First-principles data

DFT (LDA) predicts that the (010) Ag2SSe2Sn surface (Cmc21, No. 36) (7.2 Å slab) (remark: doubtful: it includes the strain energy of another functional's geometry) has a surface energy γ of 0.2 J m-2.